Simulation summary

compound & space group & case & functional & remark & result \\
\hline
transition state in the aqueous cleavage of the Ge-H bond of Ge(GeH3)(SiH3)2-H (a cluster model of SiGe) by OH⁻ & - & 3 further explicit waters, etchant at 1 mol/L, direct path with no adduct; at this point: Ge-O forms, Ge-H breaks and H transfer & ωB97M-V/SMD//B3LYP-D4 & - & Ge-H Wiberg bond order (bond to the leaving group) 0.14; intrinsic atomic orbital charge on the central Ge 0.30 e; intrinsic atomic orbital charge on the leaving H -0.29 e; Ge-O Wiberg bond order (forming bond) 0.59 \\
Ga dangling bond back-bonded to three N atoms near the HfO2/GaN(0001) interface & - & 0.7 Å into the GaN from interface 1, the Ga face, (0001), of GaN against HfO2, total charge 0, reaction: Ga-H + HF → Ga-F + H2 & HSE06 & one path at one site in one model; not checked against measurements & energy of the initial state relative to the neutral passivated site alone and HF in the gas 0.16 eV; energy of the transition state relative to the neutral passivated site alone and HF in the gas 0.75 eV; energy of the final state relative to the neutral passivated site alone and HF in the gas -0.31 eV; reaction energy from separated reactants to separated products -0.87 eV \\
α-cristobalite SiO2(101) surface with 4.9 single silanol groups per nm² & - & band of the O-C stretch of CH3 bonded to O (the higher in wavenumber of 2 such; one mode per cell) at the reacting site after the step O-Hf(OMe)3* → O-HfH(OMe)2* + H2C=O (earlier: Hf(OMe)4 monomer binds at O-H and loses OMe as MeOH), cell covering 1.6 square nanometres & r2SCAN+rVV10 & such values missed their lab check in r2SCAN+rVV10; the product may have lower forms & harmonic wavenumber 1116 cm-1; harmonic wavenumber with D in place of H 1127 cm-1 \\
ordered ZnSe0.25S0.75 & P-43m & tungsten interstitial, chemically ordered alloy & HSE06 & a lower state may be missing; spin-orbit coupling matters here, and is left out; less sure for a partly filled d or f shell; a charge may not be stable; the host's gap may be too narrow; this method missed its lab check & transition level above valence band (+1/0) 2.72 eV; transition level below conduction band (+1/0) 0.31 eV; transition level above valence band (0/-1) 2.74 eV; transition level below conduction band (0/-1) 0.29 eV \\
MgO & Fm-3m & S on O's site, charge +1, spin 1/2, about D2h symmetry, nucleus: O with 6 Mg at 2.08 to 2.11 Å, 5.93 Å from the atom with the most spin, mean of 2 alike & r2SCAN on HSE06 geometries & - & quadrupole coupling eQVzz/h of ¹⁷O -0.38 MHz; net spin on the atom (in its Voronoi cell) 0.014 electrons \\
cleavage of the Ge–Ge bond in the Ge cluster model Ge(GeH3)(OH)2-GeH3 by aqueous OH⁻ & - & no extra explicit H2O, [etchant] = 1 M, associative mechanism & ωB97M-V/SMD//B3LYP-D4 & this method missed its lab check; the change with temperature is unreliable; with so few waters the barrier may be far off; ωB97M-V's barriers for Ge and SiGe are far above those from measured etch rates & Gibbs energy barrier at 80 °C (largest rise from the reactants or any minimum reached first) 50.1 kJ/mol; log10 of the Eyring rate per bond in s⁻¹ (80 °C, 1 mol/L of etchant) 5.5 \\
diamond cubic Si & Fd-3m & Ga on Si's site next to interstitial Mn, net spin 5 μB at charge +1 and 4 μB at charge 0 & HISS & such values missed their lab check & relaxation energy (charge +1, from the geometry of charge 0) 0.10 eV; Huang Rhys factor (charge +1, from the geometry of charge 0) 3.9; effective phonon energy (charge +1, along the +1/0 configuration coordinate) 26 meV; relaxation energy (charge 0, from the geometry of charge +1) 0.09 eV; Huang Rhys factor (charge 0, from the geometry of charge +1) 3.5; effective phonon energy (charge 0, along the +1/0 configuration coordinate) 25 meV \\
Pd2Si & P-62m & sodium atom occupying a silicon lattice site, lowest-energy inequivalent site & RPBE on r2SCAN geometries & not checked against measurements & solution energy (against bulk Na and bulk Si) 1.73 eV \\
monoclinic Ga2O3 & - & complex formed by an indium atom occupying a gallium lattice site and a native oxygen interstitial, energetically preferred configuration in each charge state & HSE06 & the pair may not be bound; the supercell may bias an open shell's anisotropy; not checked against measurements & slope of the formation energy with tensile biaxial strain in the (001) plane (charge +1, Fermi level at the valence band top) -251 meV/%; slope of the formation energy with tensile strain under uniaxial stress along [100] (charge +1, Fermi level at the valence band top) -38 meV/% \\
F-43m CdTe containing 2.3×10²⁰ cm⁻³ of P_Te defects (1.56% of Te sites) & - & periodic doping, neutral charge state, lattice vectors held at pristine r2SCAN+rVV10 values, SOC off & TASK on r2SCAN geometries & not checked against measurements & band velocity relative to the undoped band's (corrected for the array's band folding, at the Fermi surface) 0.96; spectral weight kept by the unfolded band (at the Fermi surface) 92 %; share of the band on P (at the Fermi surface) 3.7 %; share of the band on the replaced atom before doping (at the Fermi surface) 1.3 % \\
RuSi & Pm-3m & vacancy-assisted palladium migration, substitutional on the Ru site, paired with V_Ru & optB86b-vdW on r2SCAN geometries & the same calculation in r2SCAN missed its lab check; may not be converged with the cell's size; an upper bound & activation energy of diffusion at a fixed vacancy concentration 3.34 eV \\
the aqueous cleavage of the Si-N bond of Si(NH2)2F-NHSiH3 (a cluster model of silicon nitride) by H2PO4⁻ & - & 3 further explicit waters, etchant at 1 mol/L, associative path & ωB97M-V/SMD//B3LYP-D4 & this method missed its lab check; no saddle was found, so a constrained structure stands in for it & electronic energy of the third transition state relative to the separated reactants (Si-N breaks) -38.5 kJ/mol \\